DFT results

O in-diffusion at Si-terminated tetragonal WSi₂(112) (4.8 at./nm² of adsorbed O (4 per simulation cell), weakest-bound atom migrating from the shallower (≤ 2.15 Å) to the deeper (2.15–4.3 Å) subsurface region, most stable site in each, others as surface spectators) was studied in rev-vdW-DF2 (remark: not checked against measurements; a lower route may have been missed), where its pre-exponential factor k0 of the rate coefficient at 300 °C equals 6.7e+12 s⁻¹. Within rev-vdW-DF2, fluorine in-diffusion at the Al-terminated (001) surface of θ-CuAl₂ (weakest-bound atom of a 9.6 atoms/nm² F adlayer (7 per supercell), from its preferred adsorption site to its preferred subsurface site in the top 2.15 Å, others still adsorbed) (remark: not checked against measurements; the layer reconstructs the surface, and other reconstructions may be lower; a whole plane shifted sideways, so it may depend on the slab's size; the saddle leads to a state with a displaced host atom) is found to have a pre-exponential factor k0 of the rate coefficient at 300 °C of 5.2e+12 s⁻¹. outward diffusion of O at the Al/Ir-terminated IrAl(110) surface (the most weakly bound atom of an adsorbed layer of 5.9 O atoms/nm² (3 per cell), with the others left on the surface, from its most stable site up to 2.15 Å deep to that on the surface) was studied in rev-vdW-DF2 (remark: not checked against measurements; metastable, as a structure with another adatom moved lies lower; only for the fall into a nearer minimum, so the whole way out may be far slower; rough, as the saddle is mainly a motion of other atoms; the saddle leads to a state with another adatom moved), where its pre-exponential factor k0 of the rate coefficient at 300 °C equals 6.3e+12 s⁻¹.